r²SCAN predicts that Sc₃Te₂S₂ in C2/m has a single-crystal elastic constant C11 of 115 GPa, a single-crystal elastic constant C12 of 37.7 GPa, a single-crystal elastic constant C13 of 36.8 GPa, a single-crystal elastic constant C22 of 129 GPa, a single-crystal elastic constant C23 of 17.8 GPa and a single-crystal elastic constant C33 of 116 GPa. r²SCAN gives La2Ir3PtGe4 in P-4m2 a Fermi-level DOS including spin-orbit effects of 0.49 per eV per atom. r2SCAN+rVV10 predicts that Bi3InTe6 in Cmc21 has a bulk modulus (K) of 25.4 GPa. r2SCAN shifted to the HSE06 gap gives LiBiCu₂O₄ in P4/nmm a long-wavelength limit of the optical refractive index n_∞ of 2.28, a high-frequency dielectric constant ε_∞ of 5.20, a refractive index at 589 nm of 2.41, a long-wavelength refractive-index anisotropy of 0.261, an optical birefringence at 589 nm of 0.349 and an Abbe number V_d of 11.